{"formula": "Cu", "sg": "Fm-3m", "case": "Sb on Cu's site at the intrinsic stacking fault on (111)", "xc": "r²SCAN", "remark": "this method missed its lab check", "Δγ per 1% of sites (dilute random solution estimate) [mJ/m²]": -11.0}
{"formula": "gallium nitride (GaN)", "sg": "P63mc", "case": "wurtzite structure, in tension along [2-1-13], other stresses relaxed", "xc": "r²SCAN", "min. phonon freq. (17.5% tensile strain, small-supercell q-points, excl. Γ acoustic modes, imaginary if < 0) [THz]": 2.46}